## rock-salt yttrium monosulphide (Fm-3m), uniaxially strained by +1% along [110]
DFT (r2SCAN) results
lowest optical phonon at the zone centre (negative if imaginary): 287.5 cm⁻¹
electron-phonon coupling constant λ: 0.757
electrons' mean free path at 300 K: 3.945 nm

## PdAgSnSb (P3m1)
PET-MAD-S 1.6 (machine-learned potential) results
elastic constant C44: 18.03 GPa
Poisson's ratio (Hill average): 0.415
longitudinal speed of sound in a polycrystal: 3.223 km/s
transverse speed of sound in a polycrystal: 1.226 km/s
elastic Debye temperature: 147.4 K